formula & symmetry & method & remark & result & experiment \\
\hline
orthorhombic Zr$_4$PN$_2$ & Cmcm & r2SCAN meta-GGA & - & permittivity at 633 nm (ε1) -0.50; permittivity at 633 nm (ε2) 21 & - \\
PdSi64 & R-3m & r2SCAN shifted to the HSE06 gap & - & theoretical onset above band gap 0.99 eV; onset of direct absorption at 10 per μm 2.85 eV; direct absorption at 589 nm 1.4 per μm; efficiency of an ideal solar cell 0.5 μm thick by direct absorption 13.8 % & - \\
tetragonal Ag$_3$CrO$_4$Cl & P4/nmm & r2SCAN meta-GGA & - & mean Bader basin volume (Ag) 18.3 Å³; mean Bader basin volume (Cr) 7.3 Å³; mean Bader basin volume (Cl) 22.1 Å³; mean Bader basin volume (O) 14.5 Å³ & - \\
RbAg2FeV2O8 & P-3 & r2SCAN+U & - & hole mass (in the ab plane) 3.2 m_e; hole mass (along c) 26 m_e & - \\
orthorhombic Zr$_2$Au$_3$Ga & Fmmm & r2SCAN meta-GGA & - & electrons per atom (filled shells, Zr 4d) 3.1; band centre from the Fermi level (filled shells, Zr 4d) -2.38 eV; electrons per atom (filled shells, Au 5d) 9.5; band centre from the Fermi level (filled shells, Au 5d) -5.27 eV; electrons per atom (filled shells, Ga 4s) 1.3; band centre from the Fermi level (filled shells, Ga 4s) -7.06 eV & - \\
monoclinic Tl$_2$Dy$_2$NpS$_6$ & C2/m & r2SCAN+rVV10 shifted to the HSE06 gap & 4f levels left out & theoretical onset above band gap 0.45 eV; onset of direct absorption at 10 per μm 3.39 eV; direct absorption at 589 nm 0.00 per μm; efficiency of an ideal solar cell 0.5 μm thick by direct absorption 9.9 % & - \\
trigonal AgAlSe$_2$ & P3m1 & r2SCAN shifted to the HSE06 gap & - & refractive index at long wavelengths 2.81; electronic permittivity 7.92; refractive index at 589 nm 3.16; birefringence at long wavelengths 0.136; birefringence at 589 nm 0.091; onset of direct absorption at 1 per μm 2.04 eV & AgAlSe2 (chalcopyrite, I-42d): refractive index = 2.47 \\
orthorhombic SrIn$_2$Se$_2$S$_2$ & Cccm & r2SCAN+rVV10 shifted to the HSE06 gap & - & refractive index at 589 nm (along a) 2.72; refractive index at 589 nm (along b) 2.41; refractive index at 589 nm (along c) 2.54 & - \\
La6NiAu2N & P21/c & r2SCAN meta-GGA & - & mean Bader charge (La) 1.21 e; mean Bader charge (Ni) -1.44 e; mean Bader charge (Au) -1.98 e; mean Bader charge (N) -1.83 e & - \\
tetragonal HgGaAlSe$_4$ & I$\bar{4}$ & r2SCAN+rVV10 shifted to the HSE06 gap & - & refractive index at long wavelengths 2.61; electronic permittivity 6.84; refractive index at 589 nm 2.88; birefringence at long wavelengths 0.060; birefringence at 589 nm 0.090; onset of direct absorption at 1 per μm 2.34 eV & - \\
Ba2Zn(BO3)2 & R-3m & r2SCAN meta-GGA & - & electrons per atom (filled shells, O 2p) 5.2; band centre from the valence band top (filled shells, O 2p) -2.49 eV & - \\
La3Ir2Ge4 & C2/m & r2SCAN meta-GGA & - & electrons per atom (filled shells, Ge 4s) 1.4; band centre from the Fermi level (filled shells, Ge 4s) -8.82 eV; electrons per atom (filled shells, Ge 4p) 2.7; band centre from the Fermi level (filled shells, Ge 4p) -2.99 eV & - \\
RbNiRhS3 & P21/m & r2SCAN meta-GGA & - & field gradient Vzz (Rb) -5.05 ×10²¹ V/m²; field gradient's asymmetry (Rb) 0.66; quadrupole coupling size (Rb) 16.3 MHz; highest NQR line (Rb) 8.73 MHz; field gradient Vzz (Ni) -4.28 ×10²¹ V/m²; field gradient's asymmetry (Ni) 0.35 & - \\
hexagonal Y$_3$AgSiSe$_7$ & P6$_3$ & r2SCAN meta-GGA & - & nearest neighbours (Si–Se) 2.25 Å; nearest neighbours (Ag–Se) 2.53 Å; nearest neighbours (Y–Se) 2.91 Å & - \\
Ti3Ni2Au3 & P-62m & r2SCAN meta-GGA & - & field gradient Vzz (Ti) -1.98 ×10²¹ V/m²; field gradient's asymmetry (Ti) 0.63; quadrupole coupling size (Ti) 11.8 MHz; highest NQR line (Ti) 2.43 MHz; field gradient Vzz (Ni) 4.10 ×10²¹ V/m²; field gradient's asymmetry (Ni) 0.00 & - \\
monoclinic C$_5$H$_{12}$ClNO & P2$_1$/c & r2SCAN+rVV10 & - & mean Bader basin volume (C) 7.7 Å³; mean Bader basin volume (H) 5.1 Å³; mean Bader basin volume (O) 15.7 Å³; mean Bader basin volume (N) 12.0 Å³; mean Bader basin volume (Cl) 32.6 Å³ & - \\